At the GGA-PBE level, Ag$_{3}$SbO$_{4}$ (space group P$\bar{4}$3n, no. 218) (remark: doubtful) shows a formation energy per atom of -0.49 eV/atom.
According to GGA-PBE, MgHg$_{2}$N$_{2}$ (space group P$\bar{3}$m1, no. 164) has a formation energy per atom of 0.64 eV/atom.
According to AM05, ThSbSe (space group P4/nmm, no. 129) has a formation energy per atom of -1.29 eV/atom.
According to GGA-PBEsol, Ga$_{3}$AlAs$_{3}$Sb (space group Amm2, no. 38) has a formation energy per atom of -0.27 eV/atom.
According to r2SCAN+rVV10, Pd4V2Si3 (space group Amm2) (remark: doubtful: it includes the strain energy of another functional's geometry) has a formation energy per atom of -0.43 eV/atom.
According to GGA-PBE, Mg4AuBi2Sb3 (space group Pm) has a formation energy per atom of -0.10 eV/atom.
At the rSCAN level, Li$_{2}$TaNbO$_{6}$ (space group Amm2, no. 38) (remark: doubtful: it includes the strain energy of another functional's geometry) shows a formation energy per atom of -2.71 eV/atom.
At the GGA-PBE level, Ba$_{2}$Zr$_{2}$N$_{3}$F$_{3}$ (space group P4mm, no. 99) shows a formation energy per atom of -2.16 eV/atom.
At the AM05 level, Be2SeSO2 (space group R3m) shows a formation energy per atom of -0.60 eV/atom.
At the GGA-PBEsol level, ordered In$_{0.75}$Ga$_{0.25}$S (space group I$\bar{4}$2m, no. 121) shows a formation energy per atom of -0.49 eV/atom.
At the MACE-MPA-0+D3(BJ) (machine-learned potential) level, InGaSe2 (space group R3m) shows a formation energy per atom of -0.53 eV/atom.
At the LDA level, Li3Ti2Ir3B (space group R3m) (remark: doubtful: it includes the strain energy of another functional's geometry) shows a formation energy per atom of -0.36 eV/atom.
At the GGA-PBE level, Nd2TiAlO6 (space group P4/mmm) (remark: not the ground state) shows a formation energy per atom of -3.23 eV/atom.
According to PBE+U, Li$_{4}$MnB$_{2}$O$_{6}$ (space group Pnnm, no. 58) has a formation energy per atom of -2.54 eV/atom.
According to MACE-MPA-0+D3(BJ) (machine-learned potential), Ga5As3Sb2 (space group R3m) has a formation energy per atom of -0.20 eV/atom.
At the GGA-PBE level, Mo2Rh3 (space group P-3m1) (remark: doubtful: it includes the strain energy of another functional's geometry) shows a formation energy per atom of 0.10 eV/atom.